DFT results

Task: estimate the HSE06 result for a (101)-oriented tetragonal Zr2Co2Cu surface (P4/mbm) (d_slab = 12.2 Å).
Answer: DOS within ~0.2 eV of EF 0.539 states/eV per atom

Task: estimate the PBEsol result for a (101)-oriented tetragonal Ti3Fe2Al surface (P4/mmm) (d_slab = 11.1 Å).
Answer: DOS within ~0.2 eV of EF 0.675 states/eV per atom

Q: What does r2SCAN give for the (10-10) surface of Au5Cu (P-62m) (17.0 Å film)?
A: The DOS within ~0.2 eV of EF is 0.276 states/eV per atom.

Q: What does optB88-vdW give for a (110)-oriented tetragonal Ta8Ni surface (I4/mmm) (d_slab = 20.2 Å)?
A: The DOS within ~0.2 eV of EF is 1.006 states/eV per atom.

Q: What does GAM give for orthorhombic Zr4Co (Ibam)?
A: The DOS within ~0.2 eV of EF is 1.336 states/eV per atom.

Q: What does r2SCAN give for a (110)-oriented tetragonal PdCuZnAl surface (P4mm) (d_slab = 10.7 Å)?
A: The DOS within ~0.2 eV of EF is 0.333 states/eV per atom.

Q: What does PBEsol give for a (100)-oriented monoclinic Ti3Sn2N5 surface (C2/m) (d_slab = 5.0 Å)?
A: The DOS within ~0.2 eV of EF is 0.237 states/eV per atom.

Q: What does MGGAC give for a film with its surfaces parallel to the (100) planes of CaRuCuSi2 (approximately 8 Å thick, with Mg on the outermost Ca sites)?
A: The DOS within ~0.2 eV of EF is 0.592 states/eV per atom.

Q: What does vdW-DF3-opt2 give for a (001)-oriented cubic Ti3Zn2N surface (P4132) (d_slab = 10.1 Å)?
A: The DOS within ~0.2 eV of EF is 1.077 states/eV per atom.

Q: What does PBEsol give for a (10-10)-oriented rhombohedral Sc2SiTe surface (R-3m) (d_slab = 5.7 Å)?
A: The DOS within ~0.2 eV of EF is 0.944 states/eV per atom.

Q: What does r²SCAN+rVV10 give for the (100) surface of Ni2HfGe2 (P4/nmm) (7.5 Å film)?
A: The DOS within ~0.2 eV of EF is 0.577 states/eV per atom.

Q: What does r2SCAN give for a film with its surfaces parallel to the (10-11) planes of Ta5Nb2Ni6 (≈8-Å-thick layer with the outermost Nb substituted by V, indices in the ordered crystal's lattice basis)?
A: The DOS within ~0.2 eV of EF is 1.137 states/eV per atom.

Q: What does BEEF-vdW give for a film with its surfaces parallel to the (100) planes of PdAuSn6Sb2 (roughly 12 angstroms thick, using the ordered phase's crystallographic axes)?
A: The DOS within ~0.2 eV of EF is 0.425 states/eV per atom.

Task: estimate the HSE06 result for a (100)-oriented tetragonal ScNiAlN surface (P4/nmm) (d_slab = 9.9 Å).
Answer: DOS within ~0.2 eV of EF 0.345 states/eV per atom

Task: estimate the r2SCAN result for tetragonal LaZr2Ir2 (I4/mmm).
Answer: DOS within ~0.2 eV of EF 0.739 states/eV per atom

Q: What does HSE06 give for a (110)-oriented tetragonal La5Ag4Cu surface (P4/mmm) (d_slab = 10.4 Å)?
A: The DOS within ~0.2 eV of EF is 0.828 states/eV per atom.

Q: What does r2SCAN give for tetragonal Sc4Rh3Cu (P4/mmm)?
A: The DOS within ~0.2 eV of EF is 0.381 states/eV per atom.

Task: estimate the AM05 result for La4PdAg3 (P4/mmm).
Answer: DOS within ~0.2 eV of EF 1.154 states/eV per atom

Q: What does optB88-vdW give for tetragonal MgYSc (P4/nmm)?
A: The DOS within ~0.2 eV of EF is 1.211 states/eV per atom.

Task: estimate the PBEsol result for Hf2TiGa2 (P4/mbm).
Answer: DOS within ~0.2 eV of EF 1.083 states/eV per atom, DOS spin polarization near EF -4.64 %, G_Hill 82.35 GPa, polycrystalline Young's modulus (Hill) 204.3 GPa, stiffness matrix element C11 233.3 GPa and stiffness matrix element C12 71.93 GPa

Task: estimate the TASK result for the (110) surface of MgAuIn (F-43m) (4.5 Å film).
Answer: DOS within ~0.2 eV of EF 0.544 states/eV per atom

Q: What does r2SCAN give for a film with its surfaces parallel to the (110) planes of Sr2Au2Bi (≈14-Å-thick layer with the outermost Sr substituted by Ca, indices in the ordered crystal's lattice basis)?
A: The DOS within ~0.2 eV of EF is 0.261 states/eV per atom.

Q: What does PBEsol give for a film with its surfaces parallel to the (110) planes of Sc3Pd2Zn (approximately 9 Å thick, with Au on the outermost Pd sites)?
A: The DOS within ~0.2 eV of EF is 0.905 states/eV per atom.

Q: What does PBEsol give for a (10-10)-oriented hexagonal Ca3RhIn3Ge2 surface (P-62m) (d_slab = 19.0 Å)?
A: The DOS within ~0.2 eV of EF is 0.652 states/eV per atom.